DFT results

We ran transition-state theory with Eckart tunneling on r²SCAN-D4//ωB97X-D3(BJ) on the gas-phase ligand exchange MoO2I2 + Si2H6 → MoH(O)2I + SiH3SiH2I (remark: not checked against measurements) and found that its decadic logarithm of the reaction rate constant in cm³ per molecule per second at 100 °C in the high-pressure limit is -30.7, its decadic logarithm of the reaction rate constant in cm³ per molecule per second at 200 °C in the high-pressure limit is -27.3, its decadic logarithm of the reaction rate constant in cm³ per molecule per second at 300 °C in the high-pressure limit is -25.1 and its decadic logarithm of the reaction rate constant in cm³ per molecule per second at 400 °C in the high-pressure limit is -23.5.